Simulation summary

DFT (PBEsol) gives a 2D form of HfTaSSe3 (both in-plane lattice constants changed by +1.6%) a calculated band gap of 0.00 eV.

PBE+D3(BJ) gives trigonal Al4TeSe2S (P3m1, No. 156) a calculated band gap of 0.59 eV.

DFT-LDA predicts that wurtzite aluminium antimonide has a calculated band gap of 1.06 eV. As measured, AlSb (phase not stated) has a band gap of 1.6 eV (indirect, conduction minimum near X).

PBE0@PBE gives monoclinic MgCd2ZnTe4 (magnesium cadmium zinc telluride) (Cm, No. 8) (+2% isotropic strain within the (001) plane) a calculated band gap of 2.23 eV.